Calculated properties

r2SCAN meta-GGA gives Ba3Au2Zn4 in C2/m an average partial charge on barium by Bader partitioning of 1.23 e, an average partial charge on gold by Bader partitioning of -1.18 e and an average partial charge on zinc by Bader partitioning of -0.33 e. r2SCAN meta-GGA gives RbKHF in R3m an average partial charge on rubidium by Bader partitioning of 0.82 e, an average partial charge on potassium by Bader partitioning of 0.83 e, an average partial charge on hydrogen by Bader partitioning of -0.77 e and an average partial charge on fluorine by Bader partitioning of -0.88 e.